According to r²SCAN+rVV10, the band of the antisymmetric C-H stretch of CH3 bonded to N (the higher in wavenumber of 2 such; 5 modes per cell) at the reacting site after the step O-H* + HfCp(NMe2)3 → O-Hf(NMe2)3* + CpH on α-cristobalite SiO2(101) with 4.9 single silanols per nm² (1.6 nm² cell) (remark: such values missed their lab check in r2SCAN+rVV10; the product may have lower forms) has a harmonic wave number of the lowest-energy mode in the band of 3045 cm^-1 and an upper end of the band's harmonic frequency range of 3113 cm^-1.